First-principles data

Within r²SCAN+rVV10//rev-vdW-DF2, MoI₄* + SiI₃* → MoI₃* + SiI₄* on the Mo/Si-terminated tetragonal MoSi₂(110) surface (remark: the same calculation in rev-vdW-DF2 missed its lab check; close to its periodic image, so may depend on the cell's size; no saddle was found on the path; the top lies below the separated reactants or products) is found to have an energy of the proposed path's top above the separately adsorbed reactants of 1.01 eV. Within rev-vdW-DF2, the reaction TiBr₂* + H* → TiBr* + HBr* on Si/Ti-terminated C54-TiSi₂(131) (axes a < b < c) (remark: this method missed its lab check; no saddle, and the path may rise further) is found to have an energy of the proposed path's top above the separately adsorbed reactants of 2.73 eV.